Computed values

amorphous Si3N4 slab terminated by NH2 (4.3 nm⁻²) and NH (4.3 nm⁻²), N atom (in a molecule with no bond to the surface; bonded to 2 H and C; accepting an H bond from N, donating 2 H bonds to N) of intact adsorbed aniline, at a coverage of 0.86/nm² by r²SCAN ΔSCF on r²SCAN+rVV10 geometries (remark: its lab check passed, but had no case like this; one small patch, and a learned potential made the glass; the surface is metastable, as it has a lower form) → core-level N 1s binding energy (from the vacuum level of the adsorbate-free surface, calibrated to one measured line) 402.83 eV, core-level N 1s binding-energy shift (relative to the substrate's own line) 1.81 eV, initial-state part of the N 1s shift (relative to the substrate's own line) 1.08 eV, final-state (screening) part of the N 1s shift (relative to the substrate's own line) 0.73 eV
bare AlN(10-10), surface N atom (bonded to 3 Al, and to Si of the adsorbate; 0.1 Å above the adsorbate-free surface's top heavy atom) beside intact adsorbed SiHCl3, coverage 1.08 per nm² by HSE06 ΔSCF on r²SCAN+rVV10 geometries (remark: its lab check passed, but had no case like this; partly dissociated, with a bond stretched by over 18%; at best metastable, as a reacted form is lower) → core-level N 1s binding energy (from the vacuum level of the adsorbate-free surface, calibrated to one measured line) 402.29 eV, core-level N 1s binding-energy shift (relative to the substrate's own line) 1.17 eV